Simulation summary

At the GW (G0W0 from r²SCAN) level, K2ZnSn (Cmcm) (start: r²SCAN) shows a calculated band gap of 0.85 eV.
At the GW (G0W0 from r²SCAN) level, CsHgF2 (P4/nmm) shows a calculated band gap of 2.25 eV.
At the B3LYP level, TaThN3 (Pnma, no. 62) shows a calculated band gap of 3.69 eV.
At the r²SCAN+U level, Ni4CuO5 (C2/m, no. 12) shows a calculated band gap of 1.32 eV.